Simulation summary

At the rev-vdW-DF2 level, a lone Ir adatom on biaxially stretched single-layer MoS2 (3% tensile strain) (remark: the same calculation in r2SCAN+rVV10 missed its lab check on metal adatoms) shows an E_ads (vs. isolated atom, negative = bound) of -3.642 eV.
According to r2SCAN+rVV10, O at an interstitial site in sphalerite-type cadmium(II) telluride has a QTAIM charge of the O atom with the defect in the 0 charge state of -1.15 e and a QTAIM charge of the O atom with the defect in the -2 charge state of -1.24 e.
According to rev-vdW-DF2, a bilayer of GaSe-type Ga2SeTe (Te-Ga-Ga-Se from the bottom) on SnSe2 sliding from AbC AccA to AbC BaaB stacking (site letters run upward, cations lowercase and anions uppercase, layers constrained to equal in-plane lattice constants) (remark: not checked against measurements; rough, as the gap is nearly or fully closed; sensitive to the choice of valence shells) has an interlayer binding energy (in AbC AccA stacking) of 18.40 meV/Å², an energy barrier to sliding out of AbC AccA stacking of 28.61 meV per unit cell, a ΔE/A for sliding out of AbC AccA stacking of 2.180 meV/Å^2, a sliding energy barrier per cell from AbC BaaB stacking of 11.87 meV per unit cell and a peak τ along the sliding path out of AbC AccA stacking of 418 MPa.
At the r2SCAN+rVV10 level, a C atom (in C8H21N2Sn; bonded to 3 H and C; one of 3 alike) of the adsorbed product of the step O-H* + Sn(tBu)(NMe2)3 → O-Sn(tBu)(NMe2)2* + HNMe2 on low-cristobalite SiO2 (101) facet terminated by single silanols at 4.9/nm² (θ = 0.61 nm⁻²) (remark: the product may have lower forms) shows a C-H bond length (min) of 1.09 Å, a largest bonded C–H distance of 1.10 Å, a C-C bond distance of 1.53 Å and a height h above the top non-H atom of the adsorbate-free slab of 1.7 Å.
At the rev-vdW-DF2 level, SiH3Cl adsorbed on Si-terminated IrSi(011) (axes b < a < c) precovered with 19.1 Ir per nm² (1.57 nm² cell) (remark: it may split as it lands) shows a shortest interfacial Cl–Ir bond, adsorbate Cl to surface Ir of 2.50 Å, a longest Si-H bond length in the adsorbate of 1.49 Å and a silicon–chlorine bond length in the adsorbate of 2.13 Å.
At the RPBE//rev-vdW-DF2 level, the reaction Al(CH3O)Cl* → AlCl* + CH3O* on Al-terminated D0₂₃-ZrAl3(110) shows a barrier height from the adsorbed reactant to the transition state of 0.74 eV.
At the HSE06 level, a defect pair of Ti-site Al and O-site F in rutile (titania) (charge -1, spin 1/2, about C1 symmetry, nucleus: Ti with 6 O at 1.88 to 2.06 Å, 2.89 Å from the atom with the most spin) (remark: hardly checked against measurements for such a metal; much of the isotropic part may be the PAW potential's error; the orbital term is left out, and may be large) shows an isotropic hyperfine parameter a for ⁴⁷Ti of 0.64 MHz.
According to HSE06 on r2SCAN geometries, amorphous La2O3 with one added Cs atom (charge q = +1, average of all cells) (remark: not checked against measurements; a learned potential made the glass; a saddle is unconfirmed; a lower path may be missing; the glass settles at the lowest site, which raises the barrier) has a barrier to diffuse 10 Å from its lowest-energy site of 3.27 eV.
At the LDA on r2SCAN+rVV10 geometries level, H-doped 180° (010) domain wall (H on the O site) in the polar orthorhombic Pca2_1 phase of HfO2 (tetragonal mode preserved across the wall, polar layers in registry, charge state +1, defect at (0.25, 0.75, 0.25) in the nonpolar parent cell, 3-fold coordinated O site, one defect per 53 Å² of wall, wall motion with O remaining inside its cation tetrahedron) (remark: not checked against measurements; uncorrected for its images' field, which can attract the wall; may be far too low, as this method favours a form midway through the step) shows a barrier to the wall stepping through the defect in the more favourable direction of 0.079 eV and an activation energy of the single wall step that crosses the defect, taken in the harder direction of 0.079 eV.
At the DD-RSH-CAM level, Al-site Nb in tetragonal ordered In0.5Al0.5P (P-4m2) shows an emission FWHM at 300 K for electron capture in charge state +1 of 0.24 eV.
At the r2SCAN+rVV10 level, substitutional Ni on a Si site at the C54 TiSi2(001)/bilayer graphene coincidence interface (1 solute/0.59 nm², 1:4 surface cells, twisted by 0.1°, graphene strained by -2.8% and -3.4% in plane, shortest axis a and longest c) (remark: not checked against measurements; an idealized interface, with no sites tried inside the graphene; the fracture surfaces are metastable) shows a ΔE_FS of a substitutional solute, bulk TiSi2 site to TiSi2 fracture surface (negative if bound) of -2.16 eV.
At the r2SCAN+rVV10 level, the reaction Si-O + CH3OH → Si-OCH3 + H-O of one molecule with one Si-O bond in non-crystalline Si2N2O (arithmetic mean across 3 typical bonds) (remark: barely checked against measurements; a learned potential made the glass; probably about 0.2 eV too low, to judge by coupled cluster on molecules; at some sites the attacked bond doesn't fully break; at some sites a higher saddle may lie on the way; at some sites it includes the molecule's move from another atom, where it may react more easily) shows an E_TS − E(lowest state of the molecule beside the bond) of 2.26 eV.
At the r2SCAN level, an In atom (neighbours O at 2.16, 2.20, 2.20, 2.20 and 2.21 Å; H at 1.90 Å; nearest metal In at 3.10 Å; 1.9 Å from the defect) at an O vacancy holding one H (charge +1; as H on metal; the missing O was bonded to 4 In; nearest metals In at 2.0 Å, In at 2.1 Å, In at 2.2 Å, In at 2.9 Å and In at 3.5 Å) in amorphous In2O3 (a-In2O3) (remark: not checked against measurements; a learned potential made the glass; without the cell's charged background, about 0.2 eV higher per unit of positive charge; with the core hole its sign may differ) shows a ΔE_B(In 1s, initial state) with respect to the pristine-film In average of 0.32 eV and an In 1s BE shift (initial state only, same atom, defective minus pristine) of 0.04 eV.
According to RPBE at r2SCAN's lattice, a defect pair of Hf-site Si and a native O interstitial in polar orthorhombic hafnium dioxide (Pca21) (charge -2, at a 3-fold site of O, C1 symmetry, local vibrational mode: the 3rd highest of 3 found about its light atoms) (remark: its lab check passed, but had no case like this; may lie within the host's longitudinal optical band) has a harmonic vibrational wavenumber of 802 cm-1.
At the optB88-vdW//rev-vdW-DF2 level, CH2CHCHCO adsorbed on Al/Ru-terminated RuAl(110) (remark: the same calculation in rev-vdW-DF2 missed its lab check on binding energies) shows a Gibbs free energy change on adsorption (harmonic) at 200 °C and 10 Pa of -1.17 eV, a Gibbs free energy change on adsorption (harmonic) at 300 °C and 10 Pa of -0.86 eV and a Gibbs free energy change on adsorption (harmonic) at 400 °C and 10 Pa of -0.55 eV.
According to r2SCAN, a Ge dangling bond with three Ge back-bonds in the near-interface region of Ge(001) covered by GeO2 (1.5 Å into the Ge from interface 2, total charge 0, reaction: Ge• + H2 → Ge-H + H) (remark: one path at one site in one model; not checked against measurements) has a total-energy change from separated reactants to separated products of 1.84 eV.
At the RPBE on rescaled r2SCAN geometries level, S at an interstitial site in cubic titanium monocarbide (Fm-3m) (S at its most stable position, relative to S2 gas) (remark: not checked against measurements; the lowest interstitial has a host atom off its site, which may take a high barrier to reach; in the undisturbed crystal it would dissolve less, bind to vacancies much more strongly and perhaps move faster) shows a solution energy without ZPE correction of 2.56 eV and an E_sol incl. r2SCAN ZPE of 2.61 eV.
At the transition-state theory with Eckart tunneling on ωB97M-V//ωB97X-D3(BJ) level, Sb(N(CH3)2)3 + Si2H6 → SbH(N(CH3)2)2 + CH3N(CH3)SiH2SiH3 (gas phase) (remark: not checked against measurements) shows a log10(k_∞/k_coll) at 100 °C of -14.1, a log10(k_∞/k_coll) at 200 °C of -12.4, a log10(k_∞/k_coll) at 300 °C of -11.3 and a log10(k_∞/k_coll) at 400 °C of -10.5.
At the r2SCAN+rVV10 level, one triplet O2 molecule in non-crystalline Ta2O5 (static structure, most stable location in one simulation box, center-to-nearest-atom distance in undisturbed glass: 2.51 Å, shortest O···O contact: 2.62 Å) (remark: a learned potential made the glass; the search can miss sites where the gas takes an electron or reacts) shows a net Bader charge on the molecule of -0.04 e, a spin population on the molecule normalised to that of the free molecule of 0.97, a bond distance within the molecule of 1.224 Å, a greatest distance moved by any atom of the glass of 0.12 Å and an E_strain (glass) of 0.08 eV.
According to r2SCAN, Mg_In point defect close to the interface of amorphous HfO2 on amorphous In3GaZn2O8 (1.1 Å from interface 2 in a-In3GaZn2O8, coordinated by 6 O) (remark: one site in one model; the glass itself may hold the carrier; involves a charge at which the stack's own anions bond to each other; not converged with the cell's size; the same calculation in HSE06 missed its lab check) has an ε(+1/-1) − E_VBM, a-In3GaZn2O8 of 0.42 eV.
According to DD-RSH-CAM, interstitial Pt in MgZn7Se8 (F-43m) (an ordered alloy) (remark: a lower state may be missing; this method missed its lab check on levels) has a zero-phonon line (ZPL) for electron capture at q = +1 of 2.25 eV, a Franck–Condon shift for electron capture at charge +1 of 0.29 eV, an average phonon energy for electron capture in charge state +1 of 26 meV, a lower-bound Huang-Rhys factor for capture of an electron by the defect with charge +1 of 11.1, a classical NMP barrier (e⁻ capture, initial charge state +1) of 3.29 eV and an emission peak energy for radiative electron capture in charge state +1 of 1.96 eV.
According to rev-vdW-DF2, SiClN(CH3)2 adsorbed on the ScSi (010) face terminated by scandium and silicon (c axis shortest, b axis longest) (remark: some starts fell apart, so it may be short-lived) has a shortest interfacial C–Sc bond, adsorbate C to surface Sc of 2.69 Å, a shortest interfacial N–Sc bond, adsorbate N to surface Sc of 2.35 Å, a shortest Si(adsorbate)–Si(surface) bond length of 2.52 Å, a shortest interfacial Si–Sc bond, adsorbate Si to surface Sc of 2.77 Å, a longest C-N bond length in the adsorbate of 1.48 Å and a nitrogen–silicon bond length in the adsorbate of 1.91 Å.
According to HSE06 on r2SCAN geometries, an O atom (bonded to 2 Ga and 1 Zn; 3.18 Å from the defect) at an O vacancy (charge 0; the missing O was bonded to 1 Ga and 3 Zn; nearest metals Zn at 1.4 Å, Zn at 1.8 Å, Zn at 2.1 Å, Ga at 2.2 Å and Ga at 3.5 Å) in amorphous Ga-Zn mixed oxide with a molar Ga-to-Zn ratio of 1:1 (remark: such values missed their lab check; a learned potential made the glass) has a ¹⁷O quadrupolar coupling constant C_Q of 5.28 MHz.
According to HSE06-D3(BJ)//r2SCAN+rVV10, the etch step (*Ge)GeCl3 + *Si-Cl → *Ge-*Si + GeCl4(g), where the two that stay were already bonded before the step (GeCl4 leaving, with a neighbour's Cl; once the site has reacted with 2 HCl) on Si0.5Ge0.5(100)-(2×1):Cl (one Cl per dimer atom) (Ge site with initial bond lengths Ge–Cl 2.15, 2.15, 2.16 Å and Ge–Ge 2.49 Å, 2.49 Å bond cleaved, 1.22 nm² cell) (remark: r2SCAN+rVV10 missed its lab check on barriers; a better way to the gas may need less; includes the strain of a crowded layer; one random arrangement of the alloy) has an overall energy barrier (largest increase from any state to a subsequent one, including desorption) of 2.10 eV.